Calculated properties

a mean-field microkinetic model on rev-vdW-DF2 (worse than guessing on published processes) predicts that RhAl thermal ALD on Al/Rh-terminated RhAl(110) using sequential pulses of [RhCl(PF3)2]2, Al(CH3)2Cl and H2 (doses: 10 Pa for 2 s then 100 Pa for 10 s then 100 Pa for 10 s, with 5 s purges) (remark: this model missed its lab check; growth from the precursor alone may be false; unlimited, CVD-like growth from an endless supply of gas, with solid Rh2P favoured; the amount may depend on the film's assumed reach) has a net GPC (Al, 400 °C) of 52 atoms/nm² and a net GPC (Rh, 400 °C) of 52 atoms/nm².
LAK on r2SCAN geometries gives an O atom (bonded to 4 Zn at 1.93 to 2.00 Å) in a-InGaZnO (In:Ga:Zn = 1:3:2) (quenched sample no. 7, free of defects) (remark: such values missed their lab check; a learned potential made the glass) a ¹⁷O C_Q of -1.75 MHz.
r2SCAN+rVV10 predicts that a surface O atom (bonded to Hf, and to Hf of the adsorbate; level with the adsorbate-free surface's top heavy atom) beside the adsorbed product of the step (O)2Hf(NEtMe)2* + H2O → (O)2Hf(NEtMe)(OH)* + HNEtMe (earlier: Hf(NEtMe)4 binds at O-H and loses NEtMe as HNEtMe, then the grafted group loses NEtMe as HNEtMe to another O-H) on hydroxylated (-111) surface of monoclinic HfO2 with 2.3 terminal and 2.3 bridging OH groups per nm² (adsorbed at an areal density of 0.76/nm²) (remark: the product may have lower forms) has a d(O–Hf) of 2.02 Å and a r(O_surf–Hf_ads) of 1.91 Å.
RPBE//PBE0-D3(BJ) gives the gas-phase reaction Al(CH3)Br2 → AlBr2 + CH3 (remark: not checked against measurements) a ΔH_rxn at 298 K of 300.2 kJ/mol.
r2SCAN+rVV10//rev-vdW-DF2 predicts that CHCC(a) → CH(a) + C2(a) on the tungsten (110) surface (remark: the same calculation in rev-vdW-DF2 missed its lab check) has a forward activation barrier from the adsorbed reactant of 0.34 eV.
ωB97M-V//r2SCAN+rVV10 predicts that the etch step (*Si)2SiF2 + HF(g) + HF(g) → (*Si)SiF3 + *SiH + HF(g) (HF breaking the Si-Si back bond, with a second HF as the proton's relay; once the site has reacted with 1 HF) on Si(100)-(2×1) surface with every surface dimer terminated by one H per atom (A = 1.18 nm² per surface cell) (remark: r2SCAN+rVV10 missed its lab check on barriers; other bonds change too) has an E_a from the adsorbed state of 1.89 eV, an energy of the TS referenced to the separated reactants of 1.24 eV and a backward barrier from the adsorbed product state of 2.79 eV.
DFT (r2SCAN) gives a N2 molecule at an interstitial site in amorphous InGaZnO with an In:Ga:Zn ratio of 3:1:2 (at a site beside a void where it rests at charge 0 as an N2 molecule, with N bonded to Zn at 2.18 Å, and N bonded to Zn at 2.28 Å, Fermi level at the conduction band minimum, against N2 gas) (remark: a learned potential made the glass; not checked against measurements; without dispersion; one site in one model) an E^f (q = 0) of 1.13 eV.
PBE0-D3(BJ)//ωB97X-D3(BJ) predicts that the gas-phase dissociative electron attachment e⁻ + SiMe(OEt)3 → SiMe(OEt)2⁻ + OEt (remark: not checked against measurements; a structure keeps a stray imaginary mode) has a reaction threshold energy from thermochemistry at 0 K of 3.88 eV.
transition-state theory on rev-vdW-DF2//r2SCAN+rVV10 predicts that the reaction HexSH → C6H13* + S* + H* (in which further bonds part too; HexSH = hexanethiol) on bare Mo(110) (1.12 nm² cell, gas at 10 Pa) (remark: this method missed its lab check on sticking probabilities; crowded by its periodic images; with estimated vibrations) has a decadic logarithm of the rate coefficient in s⁻¹ for reaction out of the adsorbed state at 250 °C of 5.4.
ωB97M-V/SMD//B3LYP-D4 predicts that the first transition state of the Si-N bond-breaking wet-etch reaction of Si(NH2)3-NH2 (SiN_x cluster model) with aqueous H2F3⁻ (3 further explicit waters, etchant at 1 mol/L, associative path; at this point: Si-F forms) has a Wiberg index of the scissile Si–N bond to the leaving group of 0.52, a q_IAO(central Si) of 1.76 e, a leaving-nitrogen IAO charge of -0.79 e and a WBI of the forming Si–F bond of 0.15.
DFT (r2SCAN) predicts that an O atom (bonded to 1 In, 1 Ga and 2 Zn; 3.66 Å from the defect) at interstitial H (charge -1; as H on metal; nearest metals Ga at 1.6 Å, Ga at 2.1 Å, Zn at 2.9 Å, Ga at 3.2 Å and Ga at 3.2 Å) in a-InGaZnO (In:Ga:Zn = 2:1:2) (remark: not checked against measurements; a learned potential made the glass; usually not the lowest form at this charge; without the cell's charged background, about 0.2 eV higher per unit of positive charge; with the core hole its sign may differ) has an initial-state oxygen 1s core-electron binding energy minus its mean value in the film without defects of 0.11 eV and an initial-state contribution to the O 1s binding energy shift, referenced to the same atom with no defect present of -0.01 eV.
r2SCAN + a Boltzmann size-effect model predicts that C15 MgCu2 (single-crystalline, (001) top surface, I ∥ [110], specularity parameter p = 0 at all surfaces) (remark: not checked against measurements; its bulk resistivity comes from a calculation that missed its lab check) has a resistivity of a 5 nm wide square wire at 295 K of 16.1 μΩ cm, a resistivity of a 10 nm wide square wire at 295 K of 10.6 μΩ cm and a resistivity of a 20 nm wide square wire at 295 K of 7.71 μΩ cm.
hybrid DFT (HSE06) predicts that a Ni_{Zn} center in wurtzite zinc monoxide (P63mc) (charge state +1, 3 unpaired electrons) has an on-site force constant of Ni along the softest direction of 17.3 eV/Å², a Ni self-force constant in the principal direction of intermediate stiffness of 18.2 eV/Å² and an on-site force constant of Ni along the stiffest direction of 18.2 eV/Å².
RPBE//r2SCAN+rVV10 predicts that the reaction HfBr2* + F* + SiBr4(g) → HfBr3* + SiFBr3(g) at a top Hf atom (originally bonded to already come out onto the surface, 6.3 Å from its site, and has 6 F) on fluorinated (-111) surface of monoclinic HfO2 with 18.3 F atoms per nm² (1.31 nm² supercell with the surface rebuilt) (remark: not checked against measurements; the surface has many rebuilt forms, and lower ones may exist; the surface is metastable, as it has a lower form) has a reaction energy of ligand uptake of -0.08 eV.
PBEsol on r2SCAN+rVV10 geometries predicts that a perovskite-type SrTiO3/SrSnO3 superlattice with (111) interfaces (P21/c structure, 1/1 cation layers per period, no external stress, a ≤ b ≤ c in pseudocubic notation) (remark: not checked against measurements) has an average Born effective charge of Ti along the a axis of 6.02 e, an average Born effective charge of Ti along the b axis of 6.01 e, a mean titanium Born dynamical charge along c of 6.01 e, an average Born effective charge of O along the a axis of -2.68 e, an average Born effective charge of O along the b axis of -2.70 e and a mean oxygen Born dynamical charge along c of -2.70 e.
r2SCAN + T-matrix and Boltzmann transport gives the Mg vacancy in B1 magnesium monoxide (1E20 defects/cc, defect charge -2, free-carrier scattering off) (remark: this method missed its lab check on dopants that give free carriers; the defect's scattering is probably a little low; the change in the bonds probably reaches beyond the atoms calculated; a lower structure may have been missed; this charge state may not be the stable one) a κ_L reduction at 300 K of 22 % and a defect contribution to the thermal resistivity at 300 K of 5.3 m K/kW.